Calculated properties

We ran PBE on Co1 Mn1 Ti2 (Fm-3m) and found that its density of states within about 0.4 eV of the Fermi level is 0.544 states/eV per atom.

We ran PBEsol on an O_C center (site 3 of 3) in C5 Ti8 (R-3m) (1 out of 10) and found that its density of states within about 0.4 eV of the Fermi level is 0.470 states/eV per atom.

When C1 Si6 Sn5 (Cm) is calculated with r2SCAN, the density of states within about 0.4 eV of the Fermi level is 0.356 states/eV per atom.

When a Ga_Si center in ordered TaSi0.5Ge0.5 (Imm2) (1 out of 8) is calculated with r2SCAN, the density of states within about 0.4 eV of the Fermi level is 0.355 states/eV per atom.

We ran PBEsol on a neutral Si vacancy (next to 1 Si and 3 Sn) in SnSi3 (R-3m) (32-atom cell) and found that its density of states within about 0.4 eV of the Fermi level is 0.203 states/eV per atom.

We ran LDA on Bi substituting for Te (site 3 of 3) in HfSeTe (P3m1) (16.7% Bi) and found that its density of states within about 0.4 eV of the Fermi level is 0.287 states/eV per atom.

We ran r2SCAN on TaMoN2 (P-3m1) and found that its density of states within about 0.4 eV of the Fermi level is 0.378 states/eV per atom.

We ran PBE+D3(BJ) on ordered Zr0.5Ti0.5Cl3 (P-31m) (remark: doubtful) and found that its density of states within about 0.4 eV of the Fermi level is 0.380 states/eV per atom and its spin polarisation near the Fermi level is 60.35 %.